Simulation summary

Within LAK on r²SCAN geometries, an O atom (bonded to 4 In at 2.10 to 2.27 Å) in amorphous multicomponent oxide with In, Ga and Zn cations in a mole ratio of 3:1:2 (pristine, quenched model 7) (remark: such values missed their lab check; a learned potential made the glass) is found to have a C_Q (e²qQ/h) of ¹⁷O of 2.10 MHz.

An O atom (bonded to 1 In, 2 Ga and 1 Zn; 3.11 Å from the defect) at interstitial H (charge -1; as H on metal; nearest metals Zn at 1.7 Å, Zn at 1.9 Å, Zn at 2.1 Å, Ga at 2.7 Å and Zn at 2.7 Å) in amorphous InGaZnO4 of low density (5.53 g/cm³) was studied in HSE06 on r²SCAN geometries (remark: such values missed their lab check; a learned potential made the glass; usually not the lowest form at this charge), where its C_Q (e²qQ/h) of ¹⁷O equals -2.04 MHz.